Simulation summary

hydroxylated α-cristobalite SiO$_2$(101) (single silanols, 4.9 OH/nm²), reaction O-B(OEt)2* + H2O → O-B(OH)(OEt)* + EtOH (co-reactant's ligand exchange; following O-H* + B(OEt)3 → O-B(OEt)2* + EtOH; the grafted B is bonded to one O of the surface), simulation cell of area 1.63 nm² by rev-vdW-DF2//r2SCAN+rVV10 (remark: not checked against measurements) => adsorption energy prior to reaction (negative values indicate binding) -0.68 eV, ΔE from infinitely separated reactants to infinitely separated products 0.31 eV, final-state energy with the by-product desorbed, referenced to the isolated reactants (best site found) 0.12 eV, reaction energy ΔE from non-interacting reactants to adsorbed products, desorption not included -0.54 eV, ΔE$_{des}$ (gaseous product) 0.86 eV